crystal & symmetry & case & functional & remark & surface energy per unit area [J m⁻²] & experimental value \\
\hline
delta′-Ti$_{2}$N & - & (101) slab, 11.2 Å film & DFT (PBE) & doubtful: it includes the strain energy of another functional's geometry & 2.42 & - \\
Cs2PdI2F4 & C2/m & (100) surface, 17.7 Å film & DFT (PBE) & - & 0.11 & - \\
Ti & P6/mmm & (10-10) surface, 9.0 Å film & DFT (LDA) & - & 2.39 & Ti (phase not stated): mean surface energy 1.7 J/m² (high temperature, printed temperature unit doubtful) \\
zinc-blende BP & - & (110) slab, 16.1 Å film & DFT (PBEsol) & doubtful: it includes the strain energy of another functional's geometry & 2.18 & - \\
InGa$_{2}$N$_{3}$ & Imm2 & (010) slab, 20.0 Å film & DFT (PBE) & - & 1.57 & - \\
Nb$_{2}$W$_{5}$ & C2/m & (001) slab, 5.2 Å film & PET-OMat-S (machine-learned potential) & - & 3.21 & - \\
TiNbAlC & P6$_{3}$mc & (11$\bar{2}$0) slab, 7.7 Å film & PET-MAD-S 1.6 (machine-learned potential) & - & 2.71 & - \\
KNdTe$_{2}$ & R$\bar{3}$m & (11$\bar{2}$0) slab, 4.6 Å film & DFT (PBEsol) & - & 0.43 & - \\
LiAgF4 & P21/c & (001) surface, 12.1 Å film & DFT (PBEsol) & - & 0.19 & - \\
Ge$_{2}$BiSbTe$_{5}$ & Cm & (010) slab, 12.3 Å film & DFT (PBE) & - & 0.10 & - \\
YScAlN3 & P3m1 & (11-20) surface, 8.0 Å film & PET-OMat-S (machine-learned potential) & - & 1.96 & - \\
SrHfSbBi & R3m & (11-20) surface, 6.4 Å film & optB88-vdW & doubtful: it includes the strain energy of another functional's geometry & 0.85 & - \\
Sc$_{2}$Al & P6$_{3}$/mmc & (10$\bar{1}$0) slab, 12.6 Å film & DFT (r2SCAN) & - & 1.51 & - \\
Ca$_{4}$AsSbO & I4mm & (100) slab, 9.1 Å film & DFT (PBEsol) & - & 0.85 & - \\
zinc-blende GaSb & F-43m & (110) surface, 10.8 Å film & PW91 & doubtful: it includes the strain energy of another functional's geometry & 0.46 & - \\
fluorite SrF$_{2}$ & Fm$\bar{3}$m & (110) slab, 8.0 Å film & DFT (PBE) & - & 0.66 & SrF2 (fluorite, Fm-3m): surface energy 0.42 J/m² (controlled cleavage) \\
Zr$_{3}$CN$_{2}$ & P$\bar{3}$m1 & (10$\bar{1}$0) slab, 11.3 Å film & DFT (PBEsol) & - & 2.95 & - \\
β-Cu$_{2}$HgI$_{4}$ & I$\bar{4}$2m & (101) slab, 16.7 Å film & DFT (PBE) & - & 0.06 & - \\
Ni$_{3}$Sn$_{4}$ & C2/m & (001) slab, 10.0 Å film & DFT (PBEsol) & - & 1.08 & - \\
PdAu & R$\bar{3}$m & (11$\bar{2}$0) slab, 7.0 Å film & rSCAN & doubtful: it includes the strain energy of another functional's geometry & 1.39 & - \\
InAlO$_{3}$ & C2/m & (100) slab, 18.9 Å film & DFT (PBEsol) & - & 0.50 & - \\
ZrVC2 & P4/mmm & (110) surface, 4.4 Å film & DFT (PBEsol) & - & 1.48 & - \\
RhSb3 & Im-3 & (110) surface, 16.3 Å film & DFT (r2SCAN) & - & 1.03 & - \\
zinc-blende AlP & F$\bar{4}$3m & (110) slab, 7.8 Å film & MACE-MPA-0 (machine-learned potential) & - & 0.83 & - \\
AlN & - & (11$\bar{2}$0) slab, 4.7 Å film & DFT (LDA) & doubtful: it includes the strain energy of another functional's geometry & 2.64 & - \\
Mn$_{2}$PAs & Pmc2$_{1}$ & (010) slab, 5.9 Å film & DFT (PBEsol) & - & 2.25 & - \\
W$_{4}$Re & C2/m & (100) slab, 6.5 Å film & DFT (PBE) & - & 3.64 & - \\
ZrGe$_{2}$SiO$_{8}$ & Cmmm & (010) slab, 9.6 Å film & rigid-ion Morse (force field) & - & 1.91 & - \\
Lu$_{2}$Al$_{2}$GeSi & Imm2 & (100) slab, 4.0 Å film & RPBE+D3 & doubtful: it includes the strain energy of another functional's geometry & 1.35 & - \\
LiMnAs & P4/nmm & (100) slab, 7.6 Å film & DFT (PBE) & not the ground state; doubtful: it includes the strain energy of another functional's geometry & 0.68 & - \\
RhNiAl$_{2}$ & P4/mmm & (110) slab, 6.3 Å film & DFT (PBEsol) & doubtful: it includes the strain energy of another functional's geometry & 1.90 & - \\
NiCdZnSn & P3m1 & (11$\bar{2}$0) slab, 4.2 Å film & SevenNet-l3i5 (machine-learned potential) & - & 0.69 & - \\